Simulation summary

According to r²SCAN, a substitutional Si impurity at the P site (Si_P) in Al3AsNP (P3m1) (substitution level 1/4) has a lattice constant a of 3.650 Å, a lattice constant c of 9.209 Å, a mean distance from the doped site to its 4 nearest neighbours of 2.358 Å and a change in volume per atom of 0.811 %.

At the PBE level, tantalum silicide (TaSi) (Fm-3m) shows a lattice constant a of 5.149 Å, a density of 10.17 g/cm³, a mean distance to the nearest neighbour of 2.574 Å and a mean distance from Si to its 6 nearest neighbours of 2.574 Å.

According to PBE, a sheet of Bi2Sb2SeSTe4 has a lattice constant a of 4.272 Å, a lattice constant b of 7.399 Å and a height between the outermost atoms of 7.391 Å.

At the PBE level, ordered Ga0.25Al0.75As (P-4m2) shows a lattice constant a of 4.066 Å and a lattice constant c of 11.46 Å.

At the PBEsol level, lithium barium tantalum oxide (Li2BaTa2O7) (I4/mmm) shows a lattice constant a of 3.982 Å and a lattice constant c of 18.16 Å.

At the PBEsol level, a substitutional As impurity at the Ge site (As_Ge) (next to 1 Ge and 3 Sn) in ordered Sn0.25Si0.25Ge0.5 (P3m1) (substitution level 1/18) shows a lattice constant a of 4.110 Å, a lattice constant c of 6.804 Å, a mean distance from the doped site to its 4 nearest neighbours of 2.599 Å and a change in volume per atom of 0.221 %.

At the PBEsol level, a substitutional Zn impurity at the Mg site (Zn_Mg) (next to 1 Se and 3 Te) in Mg3SeTe2 (Imm2) (substitution level 1/15) shows a lattice constant a of 4.422 Å, a lattice constant b of 13.26 Å, a lattice constant c of 6.230 Å, a mean distance from the doped site to its 4 nearest neighbours of 2.602 Å and a change in volume per atom of -1.086 %.

At the r²SCAN level, a substitutional N impurity at the O site (N_O) (next to 2 Si and 1 Ti) in GeO8Si2Ti (Immm) (substitution level 1/24) shows a lattice constant a of 5.601 Å, a lattice constant b of 6.126 Å, a lattice constant c of 6.228 Å, a mean distance from the doped site to its 3 nearest neighbours of 1.887 Å and a change in volume per atom of 0.703 %.